1. Au$_{9}$PdPt$_{2}$ (space group P4/mmm), Zn$_{Au}$ defect (site 2 of 4), 1 in 18: r2SCAN+D3(BJ)+SOC density of states within about 0.4 eV of the Fermi energy 0.357 states/eV per atom
2. Ag$_{6}$AlMg (space group P4/mmm), V$_{Al}^{×}$ defect, 32-atom cell: PBEsol density of states within about 0.4 eV of the Fermi energy 0.293 states/eV per atom
3. GeTaW (space group P31m), Hf$_{Ta}$ defect, 1 in 9: HSE06 density of states within about 0.4 eV of the Fermi energy 0.322 states/eV per atom
4. AlCuGaHf (space group Pmmm), Cu$_{Ga}^{×}$ defect, 32-atom cell: HSEsol density of states within about 0.4 eV of the Fermi energy 0.305 states/eV per atom
5. TaWSe2Te2 (space group P3m1), neutral Te vacancy (site 3 of 4), 36-atom cell: r2SCAN density of states within about 0.4 eV of the Fermi energy 0.399 states/eV per atom
6. Bi$_{3}$CaMg$_{3}$ (space group R-3): HISS density of states within about 0.4 eV of the Fermi energy 0.443 states/eV per atom
7. fluorite-type PtSn$_{2}$ (space group Fm-3m), Cd$_{Pt}$ defect, 1 in 8: LDA (remark: doubtful) density of states within about 0.4 eV of the Fermi energy 0.439 states/eV per atom
8. Ge$_{4}$Mo$_{3}$Si$_{4}$Ta (space group Pm), C$_{i}^{×}$ defect, 24-atom cell: HISS density of states within about 0.4 eV of the Fermi energy 0.095 states/eV per atom
9. BaPtAl6 (space group P4/mmm), neutral H interstitial, 32-atom cell: HSE06 density of states within about 0.4 eV of the Fermi energy 0.236 states/eV per atom
10. AlAu$_{2}$Ti$_{5}$ (space group I4/mmm): HSE06 density of states within about 0.4 eV of the Fermi energy 0.652 states/eV per atom
11. N$_{3}$TiVZr (space group P3m1), C$_{N}$ defect (next to 3 Ti and 3 V), 1 in 12: r2SCAN density of states within about 0.4 eV of the Fermi energy 0.448 states/eV per atom
12. NiV$_{8}$ (space group I4/mmm): PBEsol density of states within about 0.4 eV of the Fermi energy 1.169 states/eV per atom
13. Hf3AlN (space group Cmcm), Se substituting for N, 1 in 6: HISS density of states within about 0.4 eV of the Fermi energy 0.341 states/eV per atom
14. Y2Ni4Ge3Si (space group P-4m2), Au substituting for Ni (site 2 of 3), 1 in 16: HSE06 density of states within about 0.4 eV of the Fermi energy 0.364 states/eV per atom
15. L12 TaRh3 (space group Pm-3m), V substituting for Ta, 1 in 8: HSE06 density of states within about 0.4 eV of the Fermi energy 0.375 states/eV per atom
16. L10 AuCu (space group P4/mmm), Si$_{Cu}$ defect, 1 in 16: HSE06 density of states within about 0.4 eV of the Fermi energy 0.241 states/eV per atom
17. Au2AgAlTe4 (space group I-42m): r2SCAN+rVV10 density of states within about 0.4 eV of the Fermi energy 0.525 states/eV per atom
18. NbTa$_{4}$ (space group I4/m), V$_{Ta}^{×}$ defect, 25-atom cell: HSE12s density of states within about 0.4 eV of the Fermi energy 1.122 states/eV per atom
19. D022 InPd$_{3}$: r2SCAN density of states within about 0.4 eV of the Fermi energy 0.483 states/eV per atom
20. Au$_{3}$In$_{4}$Sn$_{2}$ (space group I-4m2), V$_{Au}^{×}$ defect (next to 4 In and 4 Sn), 45-atom cell: r2SCAN density of states within about 0.4 eV of the Fermi energy 0.357 states/eV per atom
21. Al$_{3}$RhTi$_{4}$ (space group P1): r2SCAN density of states within about 0.4 eV of the Fermi energy 0.812 states/eV per atom
22. Ge$_{5}$Si$_{8}$Sn$_{3}$ (space group P1), V$_{Ge}^{×}$ defect (site 2 of 5), 32-atom cell: BEEF-vdW density of states within about 0.4 eV of the Fermi energy 0.191 states/eV per atom
23. NbNiRu$_{2}$ (space group P4/mmm): r2SCAN+SOC density of states within about 0.4 eV of the Fermi energy 0.780 states/eV per atom
24. L12 TiAl3 (space group Pm-3m), In substituting for Ti, 1 in 8: r2SCAN density of states within about 0.4 eV of the Fermi energy 0.506 states/eV per atom